First-principles data

weberite-type Y<sub>3</sub>TaO<sub>7</sub> (C222<sub>1</sub>) was studied in r2SCANh, where its calculated minimum vertical gap between the valence and conduction bands equals 5.24 eV, its density equals 6.39 g/cm3 and its E<sub>hull</sub> (compound itself excluded from the hull) equals -14 meV per atom. Within DFT (PBE), orthorhombic NaCrTe<sub>3</sub> (Cmcm) is found to have a net magnetization of 0.00 Bohr magnetons per atom.